First-principles data

compound & space group & method & remark & energy relative to the MoSi₂-type phase [meV/atom] \\
\hline
tungsten disilicide & No. 191 & rSCAN & doubtful: it includes the strain energy of another functional's geometry & 747.1 \\